Relaxed structures from a DFT study of Al on Zr's site next to W on Hf's site in HfZrO4 (Pc); polar orthorhombic phase, Hf and Zr in alternate (001) planes

They can include metastable forms, forms that only their symmetry keeps from distorting, and reference structures, such as a clean host or a free molecule. Many lattices were held, and may come from another functional. Learned potentials proposed many of the starting structures, and made any amorphous part.

A supercell with the defect (1 Al, 23 Hf, 96 O, 1 W and 23 Zr atoms, charge -3, net moment 2 μB), relaxed in HSE06:
144
Lattice="-5.2731 -10.1022 5.0861 -5.25 5.0511 -10.1482 5.2808 -5.0511 -10.1641" pbc="T T T"
Al -0.361 -1.243 -17.489
O -1.405 -4.874 -16.477
O -1.426 0.118 -16.485
O -0.722 -2.17 -15.855
Hf -2.442 -6.232 -15.212
Hf 0.201 -3.851 -15.213
Hf -2.466 -1.192 -15.204
O -3.811 -5.212 -13.952
O -1.179 -4.854 -13.953
O -3.833 -0.182 -13.959
O -1.186 0.177 -13.981
O -4.533 -7.871 -13.428
O -1.918 -7.222 -13.422
O -4.561 -2.861 -13.396
O 0.707 -2.885 -13.376
O -1.943 -2.16 -13.38
Zr -2.772 -8.938 -12.693
Zr -5.406 -6.238 -12.679
Zr -0.135 -6.217 -12.688
Zr -2.79 -3.853 -12.663
Zr 2.502 -3.893 -12.66
Zr -0.155 -1.187 -12.696
Zr -2.795 1.192 -12.713
O -4.164 -10.326 -11.54
O -1.45 -9.935 -11.397
O -4.042 -5.239 -11.391
O 1.202 -5.211 -11.421
O -1.423 -4.875 -11.404
O 3.847 -4.889 -11.352
O -4.019 -0.135 -11.382
O -1.393 0.213 -11.436
O -3.336 2.356 -11.081
O -3.356 -7.934 -10.857
O -5.985 -7.284 -10.906
O -0.713 -7.256 -10.882
O 1.925 -2.85 -10.867
O -0.715 -2.185 -10.879
O -3.345 -2.846 -10.849
O -5.974 -2.225 -10.848
Hf -2.453 -11.305 -10.152
Hf -5.089 -8.982 -10.206
Hf -2.445 -6.246 -10.153
Hf 0.198 -3.865 -10.151
Hf -2.452 -1.118 -10.15
Hf 0.183 -8.916 -10.131
Hf -5.071 -3.87 -10.119
Hf 2.961 -6.3 -10.045
W -4.67 1.324 -9.826
O -3.83 -10.286 -8.932
O -1.179 -9.931 -8.877
O -3.797 -5.249 -8.878
O 1.487 -5.216 -8.906
O -6.437 -4.892 -8.886
O -1.169 -4.892 -8.901
O -6.416 0.231 -8.893
O -1.172 0.161 -8.933
O 4.214 -4.963 -8.798
O -3.866 -0.341 -8.803
O -4.548 -7.934 -8.361
O -7.16 -7.239 -8.374
O -1.908 -7.249 -8.367
O -1.916 -2.199 -8.37
O -1.932 -12.279 -8.319
O 0.721 -7.918 -8.346
O -4.578 -2.923 -8.297
O 0.717 -2.873 -8.35
O -7.179 -2.177 -8.343
O 3.319 -7.166 -8.178
O -4.682 2.429 -8.05
Zr -2.938 1.295 -7.666
Zr -0.138 -11.305 -7.594
Zr -2.784 -8.927 -7.63
Zr 2.52 -8.922 -7.617
Zr -5.399 -6.253 -7.607
Zr -0.134 -6.236 -7.625
Zr -8.062 -3.864 -7.596
Zr -2.784 -3.85 -7.605
Zr 2.521 -3.895 -7.629
Zr -5.438 -1.166 -7.608
Zr -0.169 -1.171 -7.627
O -4.038 -10.289 -6.356
O -9.333 -5.16 -6.371
O -1.41 -4.878 -6.354
O 1.21 -10.262 -6.33
O -1.414 -9.916 -6.33
O -4.035 -5.23 -6.321
O 1.215 -5.245 -6.345
O -6.671 -4.862 -6.324
O -4.069 -0.163 -6.3
O -1.399 0.182 -6.347
O -0.716 -12.309 -5.801
O -3.334 -7.907 -5.822
O 1.911 -7.924 -5.761
O -5.943 -7.246 -5.795
O -0.707 -7.248 -5.824
O 1.932 -2.872 -5.828
O -8.631 -2.796 -5.842
O -3.332 -2.837 -5.787
O -5.986 -2.195 -5.761
O -0.728 -2.205 -5.829
O -3.353 2.187 -5.684
Hf -2.434 -11.285 -5.08
Hf -5.077 -8.933 -5.081
Hf 0.18 -8.909 -5.058
Hf -2.436 -6.229 -5.069
Hf -5.061 -3.858 -5.058
Hf 0.175 -3.873 -5.111
Hf -2.436 -1.135 -5.079
Hf 0.192 -14.014 -5.021
Hf -7.677 -6.218 -5.044
O -8.899 -5.038 -3.95
O -3.813 -10.28 -3.826
O -1.191 -9.943 -3.81
O -3.783 -5.228 -3.794
O -6.356 -4.857 -3.78
O -1.171 -4.869 -3.845
O -3.816 -0.178 -3.794
O -1.178 0.169 -3.778
O 0.715 -2.848 -3.372
O -1.916 -12.313 -3.304
O -4.551 -7.925 -3.29
O -1.906 -7.267 -3.319
O -7.16 -7.17 -3.255
O -4.555 -2.849 -3.257
O -1.916 -2.182 -3.261
Zr -2.784 -8.91 -2.536
Zr -5.405 -6.243 -2.509
Zr -0.162 -6.185 -2.476
Zr -2.78 -3.859 -2.509
Zr -0.133 -1.263 -2.452
O -1.582 -5.045 -1.382
O -4.047 -10.293 -1.269
O -1.426 -9.931 -1.252
O -4.127 -5.192 -1.228
O -3.374 -7.884 -0.758
O -5.992 -7.254 -0.695
O -3.322 -2.858 -0.66
O -0.637 -2.216 -0.656
Hf -2.459 -11.291 0.005
Hf -5.106 -8.952 0.001
Hf -2.459 -6.215 0.014
O -3.811 -10.268 1.245
O -3.823 -5.225 1.281
O -4.565 -7.905 1.769
